Computed values

Formula  Space group  Case  Functional  Remark  Result
Sc$_2$AsO  #166  Ge replacing As, substitution level 1/7  MS-B86bl  -  density of states within about 0.4 eV of the Fermi energy 0.376 states/eV per atom
CoPtCu2  P4mm  Ir substituting for Pt, 1 in 8  r2SCAN meta-GGA  -  density of states within about 0.4 eV of the Fermi energy 0.601 states/eV per atom; spin polarisation near the Fermi level -41.82 %; total spin moment per cell 17.35 μ_B; maximum site-projected spin moment 2.045 μ_B
Na$_2$LaYSe$_4$  #10  -  r2SCAN meta-GGA  -  calculated largest spacing between adjacent energy levels near the Fermi level 2.396 eV; calculated energy of the lowest unoccupied state relative to the highest occupied state 2.396 eV
Eu$_2$CoRu$_3$Si$_4$  #21  -  GGA-PBEsol  -  compression modulus 128 GPa
Mg$_2$SiGeO$_6$  #8  -  HSE06@PBE  -  calculated E$_{gap}$ 2.5 eV
In$_2$Ga$_3$Sb$_5$  #22  As replacing Sb (next to 4 Ga and 2 Sb), substitution level 1/15  r2SCAN+SOC  -  density of states within about 0.4 eV of the Fermi energy 0.384 states/eV per atom
perovskite YVO$_3$  #62  (100)-oriented surface, thickness t = 8.4 Å  r2SCAN meta-GGA  -  surface energy 1.5 J m⁻²
Hf3TiTe8  R-3m  sheet, 1 layer  rev-vdW-DF2  -  cleavage energy E$_{cl}$ 0.3 J m⁻²
marrite (AgPbAsS$_3$)  -  (001)-oriented surface, thickness t = 10.9 Å  HSE06 hybrid DFT  -  electron affinity 3.5 eV
Zr$_5$TiZn$_6$  #65  (010)-oriented surface, thickness t = 6.9 Å  r2SCAN+rVV10  -  surface energy 2.0 J m⁻²
Cu$_2$CdSiS$_2$Te$_2$  #42  Sb replacing Te, substitution level 1/8  r2SCAN meta-GGA  -  substitution energy E$_{sub}$ 1.0 eV
PtRh$_5$Al$_6$  #65  -  GAM  -  density of states within about 0.4 eV of the Fermi energy 0.340 states/eV per atom
FrKCl$_2$  #166  neutral Cl vacancy, 28-atom supercell, elemental reference states  DFT-LDA  doubtful: it includes the strain energy of another functional's geometry  defect formation enthalpy ΔH$_f$ 4.4 eV
Cu4As4ClF19  P1  -  r2SCAN+rVV10  not the ground state  calculated largest spacing between adjacent energy levels near the Fermi level 2.284 eV; calculated energy of the lowest unoccupied state relative to the highest occupied state 1.301 eV
Mg2Sc2MnS6  C2/m  (110) surface, 15.7 Å film  optPBE-vdW  -  valence band maximum below the vacuum level 5.2 eV
MnPt$_2$Ni$_5$  #47  neutral Mn vacancy, supercell size: 32 atoms  GGA-PBEsol  -  density of states within about 0.4 eV of the Fermi energy 1.427 states/eV per atom; spin polarisation near the Fermi level -24.62 %; total spin moment per cell 23.46 μ_B; maximum site-projected spin moment 3.159 μ_B
Zr$_3$S  #1  -  GGA-PBEsol  -  density of states within about 0.4 eV of the Fermi energy 0.809 states/eV per atom
SrLaZn$_2$Si$_2$  #164  (11$\bar{2}$0)-oriented surface, thickness t = 6.3 Å  WC  -  density of states within about 0.2 eV of the Fermi energy 0.612 states/eV per atom
rutile SnO$_2$  #136  Cu replacing Sn, substitution level 1/8  r2SCAN meta-GGA  -  cell parameter a 4.754 Å; unit cell dimension c 3.162 Å; mean dopant–neighbour distance over the 6 closest atoms 1.976 Å; lattice volume change on a per-atom basis -1.941 %
PdSnSe$_4$  -  neutral Sn vacancy in a sheet, supercell size: 36 atoms  r2SCAN meta-GGA  -  valence band maximum below the vacuum level 5.6 eV
Cu2CdSnTe4  I-42m  Co substituting for Cu, 1 in 8  PBE0-1/3  doubtful: the moment doesn't fit the electron count, so bands are partly filled on this k-mesh  calculated largest spacing between adjacent energy levels near the Fermi level 0.997 eV; calculated energy of the lowest unoccupied state relative to the highest occupied state 0.000 eV; total spin moment per cell 2.75 μ_B; maximum site-projected spin moment 2.623 μ_B
ErNiC$_2$  #38  -  HISS  -  density of states within about 0.2 eV of the Fermi energy 0.156 states/eV per atom; spin polarisation near the Fermi level 2.07 %; maximum site-projected spin moment 3.001 μ_B
TiTaSi  #129  (101)-oriented surface, thickness t = 9.6 Å  r2SCAN+SOC  -  density of states within about 0.2 eV of the Fermi energy 0.896 states/eV per atom
TiAl2  I41/amd  -  HSEsol  -  density of states within about 0.4 eV of the Fermi energy 0.320 states/eV per atom